Calculations on the (110) surface plane of MgCu2-type SrAl2 [#227] (outermost layer a half layer of Al, subsurface SrAl) with r²SCAN yield a direction-averaged surface stress (tensile positive) of 0.4 N/m.